{"formula": "Al2PSb", "sg": "P3m1", "case": "at 1 gigapascals", "xc": "r²SCAN", "V/N [Å³/atom]": 24.4}
{"formula": "barium calcium silicide BaCaSi4", "sg": "C222_1", "xc": "r²SCAN", "V/N [Å³/atom]": 23.5}